{"formula": "low-cristobalite SiO2(101) (single-silanol coverage: 4.9 nm⁻²)", "case": "band of the bend of OH bonded to Hf and Si (one mode per cell) at the reacting site before the step O-HfCl3* + iPrOH → O-HfCl2(OiPr)* + HCl (earlier: HfCl4 binds at O-H and loses Cl as HCl), A_cell = 1.6 nm²", "xc": "r²SCAN+rVV10", "remark": "such values missed their lab check in r2SCAN+rVV10", "ν̃_harm [1/cm]": 1131, "vibrational wavenumber in the harmonic approximation with hydrogen exchanged for deuterium [1/cm]": 870}
{"formula": "(0001)-oriented β-Si3N4 with 6.0 NH2 and 6.0 NH surface species per nm²", "case": "gain peak (mostly the symmetric stretch of H bonded to two B) in the infrared difference spectrum (after less before, reacting groups only, field normal to the surface, 20 cm-1 line width) of the step N-H* + B2H6 → N-B2H5* + H2, A_cell = 1.5 nm²", "xc": "r²SCAN+rVV10", "remark": "such values missed their lab check in r2SCAN+rVV10; the product may have lower forms", "ν̃_harm [1/cm]": 2007}
{"formula": "clean 2×1-reconstructed Si(001) surface", "case": "band of the Si-H stretch of SiH bonded to Ge and two Si (one mode per cell) at the reacting site after the step Ge2H6(g) → Ge2H5* + H* (at the two atoms of one dimer (bare Si and bare Ge)), A_cell = 2.4 nm²", "xc": "rev-vdW-DF2", "remark": "the product may have lower forms", "ν̃_harm [1/cm]": 2076}
{"formula": "gallium nitride GaN", "case": "sodium-for-gallium substitution, charge -2, C3v symmetry, local vibrational mode: the 2nd highest of 7, mostly of atoms other than the defect's Na", "xc": "HSE06 at r²SCAN's lattice", "remark": "may lie within the host's longitudinal optical band", "ν_harm [1/cm]": 774}
{"formula": "gallium arsenide GaAs", "case": "carbon in an interstitial position, charge +1, C2v symmetry, local vibrational mode: the highest of 2, mainly a stretch of Ga-C", "xc": "HSE06 at r²SCAN's lattice", "harmonic mode frequency ω (64-site supercell, Brillouin zone sampled at one point) [1/cm]": 762}
{"formula": "amorphous InGaZnO4 with 6.9 OH/nm²", "case": "band of the rock of CH3 bonded to N (mixed with the antisymmetric N-C stretch of CH3 bonded to N; the 4th highest in wavenumber of 4 such; one mode per cell) at the reacting site before the step O-H* + O-SiMe2(NMe2)* → (O)2SiMe2* + HNMe2 (earlier: SiMe2(NMe2)2 binds at O-H and loses NMe2 as HNMe2), A_cell = 1.2 nm²", "xc": "r²SCAN+rVV10", "remark": "such values missed their lab check in r2SCAN+rVV10; one small patch, and a learned potential made the glass", "ν̃_harm [1/cm]": 1072, "vibrational wavenumber in the harmonic approximation with hydrogen exchanged for deuterium [1/cm]": 832}
{"formula": "m-ZrO2", "case": "lanthanum–nitrogen defect pair (La_Zr–N_O), charge 0, at a 4-fold site of O, C1 symmetry, local vibrational mode: the only one, mainly a stretch of O-N", "xc": "RPBE at r²SCAN's lattice", "remark": "its lab check passed, but had no case like this; may lie within the host's longitudinal optical band", "ν_harm [1/cm]": 809}
{"formula": "aluminum arsenide AlAs", "case": "silicon–tellurium defect pair (Si_Al–Te_As), charge 0, C3v symmetry, local vibrational mode: the 2nd highest of 3, mostly of atoms other than the defect's Si, 2-fold degenerate, in a phonon gap", "xc": "PBEsol at r²SCAN's lattice", "remark": "its lab check passed, but had no case like this", "harmonic mode frequency ω (64-site supercell, Brillouin zone sampled at one point) [1/cm]": 304}
{"formula": "clean Cu(111)", "case": "band of the antisymmetric deformation of CH3 bonded to N (the lower in wavenumber of 2 such; one mode per cell) at the reacting site after the step SiMe3(NMe2) → SiMe3* + NMe2*, A_cell = 0.9 nm²", "xc": "r²SCAN+rVV10", "remark": "such values missed their lab check in r2SCAN+rVV10; the product may have lower forms", "ν̃_harm [1/cm]": 1406, "vibrational wavenumber in the harmonic approximation with hydrogen exchanged for deuterium [1/cm]": 1009}
{"formula": "gallium phosphide GaP", "case": "nitrogen–oxygen defect pair (N_P–O_P), charge +1, Cs symmetry, local vibrational mode: the highest of 6, mainly a stretch of Ga-N", "xc": "r2SCAN", "ν_harm [1/cm]": 553, "harmonic mode frequency ω (64-site supercell, Brillouin zone sampled at one point) [1/cm]": 548, "harmonic frequency ω with nitrogen-15 substituted for the defect's nitrogen-14 atom [1/cm]": 536}
{"formula": "m-HfO2", "case": "carbon–lanthanum defect pair (C_O–La_Hf), charge +3, at a 3-fold site of O, C1 symmetry, local vibrational mode: the 3rd highest of 3", "xc": "r2SCAN", "remark": "its lab check passed, but had no case like this; may lie within the host's longitudinal optical band", "ν_harm [1/cm]": 854, "harmonic LVM frequency (defect carbon as ¹³C instead of ¹²C) [1/cm]": 850}
{"formula": "2H-WS2", "sg": "P6_3/mmc", "case": "carbon–vacancy defect pair (C_S–V_W), 2H polytype, at the measured lattice, charge 0, C1 symmetry, local vibrational mode: the 2nd highest of 6, mainly a stretch of S-C", "xc": "HSE06", "ν_harm [1/cm]": 802}